Computed values

With r²SCAN, we obtain for MgRu<sub>2</sub>Ir<sub>3</sub> (No. 31) a modulus of rigidity (G) of 142 GPa and a Young's modulus E of 365 GPa.
Experimentally, SrMoO3 (Pm-3m) has a shear modulus of 70 GPa (cubic perovskite). With LDA, we obtain for SrMoO3 (Pm-3m) a modulus of rigidity (G) of 90 GPa and a Young's modulus E of 238 GPa.
Calculations on the (210) face of MoRuGe (No. 216) with r²SCAN+rVV10 yield an E<sub>vac</sub> − E<sub>F</sub> of 4.46 eV.
Calculations on Cu<sub>3</sub>ZnScTe<sub>4</sub> (No. 215) with r²SCAN yield a net spin moment of 0.00 Bohr magnetons per atom.
Calculations on Dy<sub>3</sub>O<sub>4</sub>F (No. 166) with r²SCAN yield a bulk modulus of 155 GPa.
Calculations on CsBi(CO3)2 (P21) with r²SCAN+rVV10 yield a ΔH<sub>f</sub> of -1.62 eV/atom.
Calculations on the (100) surface of Mg2AuGa8 (P4/mmm) with r²SCAN yield a γ<sub>surf</sub> of 0.63 J/m².
With PBE0, we obtain for SrBrF<sub>3</sub> (No. 187) a ΔH<sub>f</sub> of -2.61 eV/atom.
Calculations on CaAg<sub>5</sub>Cd (No. 119) with PBEsol yield a net spin moment of 0.00 Bohr magnetons per atom.
Calculations on CsCu<sub>3</sub>S<sub>3</sub> (No. 223) with r²SCAN yield a crystallographic density D<sub>x</sub> of 5.03 g/cm3, a ΔE vs. competing phases of -18 meV atom⁻¹, a cohesive energy (E<sub>coh</sub>) of 3.64 eV/atom and a DOS at the Fermi level of 0.64 per eV per atom.
Calculations on the (011) surface of Ca4Gd4Ti4Ta3NbO28 (P2/m) with r²SCAN (remark: may be polar) yield a γ<sub>surf</sub> of 1.45 J/m².
With Boltzmann equation in the hybrid HSE06, we obtain for CuAlSi<sub>2</sub>As<sub>4</sub> (No. 112) a κ<sub>L</sub>,max/κ<sub>L</sub>,min at 300 K (HSE06, BTE) of 1.12, a HSE06 Boltzmann-transport lattice thermal conductivity κ<sub>l</sub> along the poorest-conducting direction at 300 K of 25.08 W/(m K), a mean ratio of phonon linewidth to phonon frequency at 300 K from the Boltzmann equation with HSE06 force constants of 0.48 % and a HSE06 lattice thermal conductivity κ<sub>lat</sub> at 300 K, averaged over x, y and z of 27.0 W/(m K).